Computed values

Compound	Case	Theory	Remark	Result
surface reaction CH4_ads → CH3_ads + H_ads on Mo(321) with 5.4 × 10¹⁴ cm⁻² of preadsorbed C	cell cross-section 1.11 nm^2	harmonic transition-state theory on r2SCAN+rVV10//rev-vdW-DF2	the same calculation in rev-vdW-DF2 missed its lab check on clean surfaces' barriers; the surface itself rearranges; the layer rearranges into a lower form than its reference; the layer has a lower arrangement that the search missed; counts from the reactant's rearranged layer	log10 kf(200 °C) in s⁻¹ 9.6; log10 kf(300 °C) in s⁻¹ 10.1; log10 kf(400 °C) in s⁻¹ 10.5; log10 of the site-normalized backward rate constant in s⁻¹ at unit coverages, 300 °C -2.7
amorphous Si3N4 with 4.3 NH2 and 4.3 NH per nm²	reaction Mo(PhEt)2 → Mo(PhEt)* + PhEt (Mo(PhEt)2 = bis(ethylbenzene)molybdenum) at a full inhibitor layer of acetylacetone (enol) (bound by Hacac + NH2* → C5H7O2* + NH3; 3.4 per nm²), less one molecule per cell,, 1.16 nm² cell, gas at 10 Pa	transition-state theory on HSE06-D3(BJ)//r2SCAN+rVV10	not checked against measurements; crowded by its periodic images; from a constrained structure, not a true saddle; its edge-sharing tetrahedra may be unusually reactive; one patch of a glass that a learned potential made; the slab has a lower form; the true top may be higher; with estimated vibrations	log10 of the net rate per site in s⁻¹ at 150 °C, ignoring competing reactions -37.0; log10 of the net rate per site in s⁻¹ at 250 °C, ignoring competing reactions -30.6; log10 of the net rate per site in s⁻¹ at 350 °C, ignoring competing reactions -26.2